DFT results

WMoS4 (Cm) | r2SCAN+D3(BJ) | lattice constant a 12.47 Å | lattice constant b 3.171 Å | lattice constant c 5.493 Å
W2Mo2STe7 (Cm, No. 8) | r2SCAN+rVV10 | volume 24.9 Å³ per atom
tetragonal SrHfO3 (I4/mcm) | r2SCAN | calculated band gap 4.65 eV [expt.: SrHfO3 (cubic perovskite, Pm-3m): band gap 6.1 eV]
SrCu2Se2 (P-3m1), (11-20) surface, 6.2 Å film | PBEsol | calculated smallest direct gap 1.017 eV
SiSbSe3 (R-3, No. 148), free-standing 2D crystal, 1-layer | r2SCAN+D3(BJ)-ATM+SOC | energy of formation -0.31 eV per atom
VCr2Mn (I4/mmm, No. 139), cadmium incorporated on the manganese sublattice, 1/8 substitution | PBEsol | substitution energy 3.06 eV
Nb6Mn7 (R-3m, No. 166) | PBEsol | lattice constant a 4.812 Å | lattice constant c 26.58 Å | density 8.803 g/cm³ | mean distance to the nearest neighbour 2.526 Å | shortest distance between two atoms 2.375 Å
La2Rh2Pd4B (P4/mmm) | r2SCAN | lattice constant a 4.273 Å | lattice constant c 8.344 Å
Co3Ga2Al2 (R-3m, No. 166), (10-11) surface plane, 10.2 Å thick film | LDA (remark: doubtful) | work function 4.18 eV
WMoSe3Te (Pmm2, No. 25), sulfur incorporated on the selenium sublattice (site 2 of 3), 1/12 substitution | HSE06+D3(BJ) | calculated widest gap near the Fermi level 0.915 eV | calculated gap between filled and empty levels 0.915 eV
Mg3Zr4 (I4/mmm, No. 139), (101) surface plane, 9.1 Å thick film | LDA | density of states within about 0.2 eV of the Fermi level 1.101 states/eV per atom
infinite-layer barium cuprate, fluorine incorporated on the oxygen sublattice, 1/16 substitution | PBEsol (remark: doubtful) | substitution energy -1.83 eV